HSE06@PBE gives BaFCl in #129 (+2.25% biaxial strain in the (001) plane, other dimensions held) a calculated energy gap of 6.9 eV. hybrid DFT (HSE06) gives GaInSc2S6 in #8 (+2% biaxial strain in the (001) plane) a calculated energy gap of 2.4 eV. DFT (r2SCAN) predicts that SrCaFeNbO6 in F-43m has a calculated energy gap of 0.0 eV. DFT (PBEsol) predicts that ZrHfPb2O6 in #107 (-2% biaxial strain in the (110) plane) has a calculated energy gap of 2.1 eV.